Computed values

PBEsol predicts that gamma-cesium lead iodide [No. 62] (-2.4% [100] uniaxial strain, lateral dimensions fixed) has a minimum optical phonon frequency ω_min at the Γ point (imaginary modes negative) of 17.83 cm^-1.
r2SCAN gives ZrCu2Sn2 [No. 139] (remark: without LO-TO splitting) a top zone-centre optical mode of 219 cm^-1.
LDA+SOC gives VZn5 [No. 65] a density of states within about 0.2 eV of the Fermi energy of 0.455 states/eV per atom.
HSE06 gives Pb3Sn2SeTe4 [No. 166] a calculated band-gap energy of 0.67 eV.
r2SCAN predicts that BaSrSeSO8 [No. 156] (+1% isotropic strain within the (10-10) plane) has an E_strained − E_unstrained of 0.704 meV/atom and an average in-plane normal stress (+ tensile, − compressive) of 0.653 GPa.
r2SCAN+rVV10 gives Ga2SnSi3O11 [No. 1] (remark: doubtful) a hole conductivity effective mass (directional harmonic mean) of 6.192 m_0.
HSE06 gives MgHfPtPd [F-43m] a density of states within about 0.2 eV of the Fermi energy of 0.424 states/eV per atom and a mean carrier speed at the Fermi energy of 7.541 10⁵ m/s.
optB88-vdW predicts that LaZnGa [No. 46] (at the lattice parameters of LaZnAl) has a density of states within about 0.2 eV of the Fermi energy of 0.445 states/eV per atom.